Computed values

Crystal	Theory	Remark	Antiphase boundary (APB) energy [J/m2]
fault into which the 1/2[1 -1 1] APB on (1 1 0) relaxes in CsCl-type RuAl (final fault vector about [0.63 -0.63 0.5])	DFT (r2SCAN)	not checked against measurements; it slid to another displacement vector as it relaxed	0.612